| formula | system | theory | remark | result |
|---|---|---|---|---|
| clean W(110) | reaction MoO2Cl2 → MoO2Cl* + Cl* at a full inhibitor layer of trimethoxy(propyl)silane (bound by Si(nPr)(OMe)3 → SiC5H13O2* + CH2O* + ½ H2; 2.0 per nm²), 1.48 nm² surface unit cell, gas-phase pressure of 10 Pa | transition-state theory on r2SCAN+rVV10 | not checked against measurements; the adsorbed precursor is ionized, so this holds only at about one per cell; the inhibitors move aside, over an unknown barrier; with estimated vibrations | log10 of the one-way (forward) rate per site in s⁻¹ at 400 °C, with no reverse reaction 4.2 |
| clean Mo(110) | reaction MoCl5 → MoCl4* + Cl* at a full inhibitor layer of imidazole (bound by imidazole → C3H3N2* + ½ H2; 5.9 per nm²), less one molecule per cell,, 1.54 nm² surface unit cell, gas-phase pressure of 10 Pa | transition-state theory on r2SCAN+rVV10 | not checked against measurements; each molecule is taken to wait as the bound ion; the adsorbed precursor is ionized, so this holds only at about one per cell; with estimated vibrations | log10 of the one-way (forward) rate per site in s⁻¹ at 400 °C, with no reverse reaction 4.1 |
| a-SiO2 slab with 4.1 surface OH per nm² | reaction O-H* + IMe → O* and (IMe·H)* (IMe = 1,3-dimethylimidazol-2-ylidene), 1.45 nm² surface unit cell, gas-phase pressure of 10 Pa | transition-state theory on r2SCAN+rVV10 | this method missed its lab check on sticking probabilities; no saddle was found; one patch of a glass that a learned potential made; the reference surface relaxed to a lower form; the slab has a lower form | log10 of the one-way (forward) rate per site in s⁻¹ at 250 °C, with no reverse reaction 4.4 |
| a-MoO3 surface (4.1 OH nm⁻²) representing the native oxide of molybdenum | reaction [C2H3O2]* + Hf(NMe2)4 → NMe2* + [C2H3O2]Hf(NMe2)3* (Hf(NMe2)4 = tetrakis(dimethylamido)hafnium) at a full inhibitor layer of acetic acid (bound by AcOH + OH* → C2H3O2* + H2O; 4.1 per nm²), 1.46 nm² surface unit cell, gas-phase pressure of 10 Pa | transition-state theory on rev-vdW-DF2//r2SCAN+rVV10 | not checked against measurements; a lower path may exist; a structure isn't fully relaxed; from a constrained structure, not a true saddle; includes a rearrangement of the surface; one patch of a glass that a learned potential made; the reference layer relaxed to a lower form; with estimated vibrations | log10 of the one-way (forward) rate per site in s⁻¹ at 250 °C, with no reverse reaction 3.1 |
| a-Al2O3 slab with 7.2 surface OH per nm² | reaction O-H* + IMe → O* and (IMe·H)* (IMe = 1,3-dimethylimidazol-2-ylidene), 1.11 nm² surface unit cell, gas-phase pressure of 10 Pa | transition-state theory on r2SCAN+rVV10 | this method missed its lab check on sticking probabilities; no saddle was found; one patch of a glass that a learned potential made; the slab has a lower form | log10 of the one-way (forward) rate per site in s⁻¹ at 250 °C, with no reverse reaction 4.4 |